Calculated properties

When the (001) CsAu₂F₇ surface (space group C2/c) (film thickness 6.3 Å) is calculated with hybrid DFT (HSE06), the mean distance to the nearest neighbour is 2.024 Å, the distance between the film's outermost nuclei is 5.913 Å and the shortest distance between two atoms is 1.884 Å.